Calculated properties

Nb diffusion along the Σ7 (321)[-111] symmetric tilt grain boundary in bcc Mo / PBEsol (remark: the same calculation in r2SCAN missed its lab check) / E_segr vs the solute in its ground-state site in bulk Mo (<0 = bound): -0.26 eV
V_O+H complex in a-InWO with In:W = 14:1, mean over sites / HSE06 (relaxed in HSE06) (remark: a learned potential made the glass; not checked against measurements; only 4 of 12 sites gave a value) / energy of reaction per H for incorporation of H from H₂ gas into the vacancy, q = 0 before and +1 after filling, E_F at CBM (negative = exothermic): -0.71 eV
amorphous In-Ga oxide (In:Ga = 1:2), O atom (bonded to 1 In and 2 Ga; 3.63 Å from the defect) at interstitial H (charge +1; as a hydroxyl; nearest metals Ga at 2.4 Å, Ga at 2.5 Å, In at 3.0 Å, Ga at 3.2 Å and Ga at 3.3 Å) / r²SCAN (remark: such values missed their lab check; a learned potential made the glass; includes a lasting rearrangement of the glass) / ¹⁷O quadrupolar coupling constant C_Q: 3.81 MHz / EFG asymmetry parameter η: 0.64
C_3≡C• near the diamond(111) interface with SiO₂, 0.9 Å into the diamond from interface 1 / HSE06 (remark: one site in one model) / spin-only total magnetic moment of the supercell, charge state 0: 1 Bohr magnetons / minimum bond length at the C atom (C–C bond), charge state 0: 1.492 angstrom / IAO charge of the C atom, charge state 0: 0.00 e / peak single-atom spin from Hirshfeld population analysis, on C, in the 0 charge state: 0.61 Bohr magnetons
3C-SiC (space group F-43m) doped with 3.0×10²¹ cm⁻³ S occupying 6.25% of the Si sites, periodic array of neutral dopants, at the undoped r2SCAN lattice, site symmetry 3m, no spin-orbit coupling / r²SCAN (remark: not checked against measurements; another form is close in energy, and other methods may prefer it) / calculated mean energy of the in-gap impurity band above the valence band maximum: 1.33 eV / calculated E_bottom(in-gap impurity band) − E_V: 0.93 eV / calculated upper limit of the impurity-induced band of gap states above the valence band maximum (VBM): 1.49 eV / occupancy of the in-gap impurity band: 100 % / S site-projected character of the impurity band (IB) within the bandgap: 24 % / contribution from the neighbours of S to the impurity band in the band gap: 39 %
anatase TiO₂ in No. 141, substitutional vanadium on the Ti site, charge -1, spin 1, about C2v symmetry, nucleus: V with 6 O at 1.93 to 2.07 Å, part of the defect and with the most spin / HSE06 / integrated spin magnetization in the atom's Voronoi volume: 1.801 electrons / PAW-sphere s spin population of the atom: 0.010 electrons / local p-channel spin population (PAW-sphere projection): 0.014 electrons / N_d↑ − N_d↓ in the atom's PAW sphere: 1.778 electrons
gas-phase dissociative ionization e⁻ + GaMe3(SMe2) → GaMe3 + Me2S⁺ + 2 e⁻ / CCSD(T)//ωB97X-D3(BJ) (remark: not checked against measurements) / thermodynamic threshold (T = 0 K): 9.23 eV
one iridium atom incorporated on the silicon sublattice in the outermost plane of the silicon-terminated (111) face of NiSi₂, Ir relaxes off the site / rev-vdW-DF2 / vertical offset of Ir above the highest atoms of the clean substrate: -2.22 angstrom / off-centre displacement of the iridium atom: 2.22 angstrom / distance from the iridium atom to its nearest silicon neighbor: 2.49 angstrom / distance from the iridium atom to its nearest nickel neighbor: 2.71 angstrom / Bader charge on Ir: -1.09 e / Δr_max (host atoms): 0.25 angstrom
zinc-blende InP in F-43m, P on In's site next to P on In's site, charge -1, spin 1/2, about C1 symmetry, nucleus: P with 3 In at 2.54 to 2.56 Å and 1 P at 2.70 Å, 2.7 Å from the atom with the most spin / r2SCAN on HSE06 geometries (remark: this charge is never the stable one; the isotropic part lacks core polarization) / isotropic component of the phosphorus-31 hyperfine tensor: 1095 MHz / b(³¹P) (A∥ = a + 2b): 35.7 MHz
gaseous Te(tBu), name: (tert-butyl)tellurium / binary-encounter-Bethe (BEB) theory on Hartree-Fock orbitals with an ωB97M-V threshold (remark: this method missed its lab check) / peak total electron-impact ionisation cross-section: 15.9 Å²
cassiterite (SnO₂), substitutional Cu on the Sn site, charge 0, spin 3/2, about C2v symmetry, nucleus: Cu with 6 O at 1.92 to 2.08 Å, part of the defect and with the most spin / PBEsol on HSE06 geometries (remark: transition-metal guests' couplings missed their lab check; the ground state is unsure; the orbital term is left out, and may be large) / ⁶³Cu anisotropic hyperfine constant b (A∥ = a + 2b): -7.24 MHz
Co_Ru at the Σ7 (321)[1̄11] STGB in CsCl-type RuAl, 3.0 solute atoms per nm² / r²SCAN (remark: the functionals differ on the solute's moment) / Co solute magnetic moment: 1.25 Bohr magnetons
additional S atom in a-Ti₃₇Al₂₇C₃₆, in one cell, at the highest saddle of the easiest endless path, with nearby atoms Al 2.23, Al 2.33, Al 2.36, Ti 2.39, Ti 2.66 Å away, without zero-point energy / r²SCAN (remark: not checked against measurements; the glass itself settled at a site, which makes this unsure; a most stable site has a host atom moved to another place, and a lower one may have been missed; for H in metallic glasses such barriers are mostly above the measured ones; a learned potential made the glass) / diffusion energy barrier: 2.22 eV
isolated Ti adatom on single-layer MoSe₂, unreacted with the surface / r2SCAN+rVV10 (remark: this method missed its lab check) / E_b = E_slab + E_atom − E_slab+atom: 1.97 eV
amorphous SiO2 with 4.1 F per nm², etch step (*O)3SiF + Cl(g) → (*O)2SiClF + *O• (Cl• breaking the Si-O back bond, from the Si side), at a site where one Si atom starts bonded to F at 1.56, O at 1.61, O at 1.62, O at 1.63 Å, 1.45 nm² cell / HSE06-D3(BJ)//r2SCAN+rVV10 with a ωB97M-V cluster correction (remark: not checked against measurements; one patch of a glass that a learned potential made; one site of one small amorphous model; the surface is metastable, as it has a lower form; without the halogen atom's spin-orbit coupling) / E_ads before reaction (negative = bound): -0.24 eV / reaction energy relative to the separated reactants: 1.63 eV
the reaction NiCp2(g) + 5 N2H4(g) → Ni(s) + 10 HCN(g) + 10 H2(g) / CCSD(T) with measured sublimation enthalpies / heat of reaction at 298 K (ΔH): 5.62 eV